Q: What does r2SCAN molecular dynamics give for the recoil ejection of Si from the surface of amorphous Si3N4 bearing fluorine and NH in a rearranged geometry (PKA: Si with 4 Si–N bonds to the surface, depth from topmost atom: 1.73 Å, E_PKA = 18.44 eV, direction: outward normal, cell: 1.16 nm², temperature: 0 K, one trajectory) (remark: a learned potential made the glass)?
A: The surface-normal KE of Si (t = 4.94 fs) is 14.72 eV, the surface-normal KE of Si (t = 10.74 fs) is 10.08 eV, the surface-normal KE of Si (t = 17.17 fs) is 8.90 eV, the surface-normal KE of Si (t = 22.92 fs) is 7.65 eV, the surface-normal KE of Si (t = 30.52 fs) is 5.59 eV and the surface-normal KE of Si (t = 39.32 fs) is 3.52 eV.